Simulation summary

Within r2SCANh, Cd2OS (P3m1) is found to have a volume per atom of 20 Å³/atom. Within r2SCAN meta-GGA, Ca3MoO6 (C2/m) is found to have a calculated bandgap of 2.7 eV. Within MACE-MPA-0 (machine-learned potential), barium orthostannate (Pbam) is found to have a ΔH_f of -2.3 eV atom⁻¹. NaClF2 (P6_3/mmc) was studied in PET-MAD-S 1.6+D3(BJ) (machine-learned potential), where its ΔH_f equals -1.8 eV atom⁻¹. Nb2W2VC5 (P3m1) was studied in GGA-PBEsol, where its intrinsic resistivity at 300 K equals 53 uOhm cm. Within r2SCAN meta-GGA, Sr2H3Br (P-3m1) is found to have a softest optical mode frequency at q = 0 (negative if unstable) of 87.38 cm-1, an ε_∞ (isotropic average) of 3.889 and a n_avg (long-wavelength limit, mean over directions) of 1.972. Ti3RhPt2 (P4/mmm) was studied in GGA-PBEsol (remark: doubtful), where its intraband plasma frequency ω_p (E ∥ c) equals 5.936 eV. Within r2SCAN+rVV10+SOC, SrSn4Se2S3 (Immm) is found to have a volume per atom of 26 Å³/atom. AlGaNP (P1) (uniaxially strained by +1.5% along [100]) was studied in r2SCAN meta-GGA, where its softest optical mode frequency at q = 0 (negative if unstable) equals 111.6 cm-1. Within r2SCAN meta-GGA, LaCuSb (P-6m2) is found to have a ρ of 7.208 g/cm^3, a mean nearest-neighbour distance of 2.823 Å, a length of lattice vector a of 4.410 Å, a lattice parameter c of 4.434 Å and a mean bond length between the Cu site and its 3 nearest neighbours of 2.546 Å. Within r2SCAN meta-GGA, AgCuHgPbTe4 (I-4) is found to have a softest optical mode frequency at q = 0 (negative if unstable) of 28.44 cm-1. Within PET-OMat-S (machine-learned potential), YRu2RhB2 (Cmmm) is found to have a volume per atom of 13 Å³/atom. Within BEEF-vdW, MgSiPSb (I2_12_12_1) is found to have a volume per atom of 26 Å³/atom. Within GGA-PBEsol, Pt2CdCu (P4mm) is found to have a bulk elastic modulus of 183 GPa. ZrCu2Ga (Fm-3m) (uniaxially strained by -1.5% along [111]) was studied in optB88-vdW, where its density of states within about 0.2 eV of the Fermi energy equals 0.308 states/eV per atom, its average Fermi velocity equals 7.245 10⁵ m/s, its strain-induced change in total energy equals 1.967 meV/atom and its stress along the uniaxial loading direction (positive for tension) equals -2.743 GPa. Within GGA-PBEsol, Sr2Ag6Al3Ga (P-6m2) is found to have a volume per atom of 20 Å³/atom.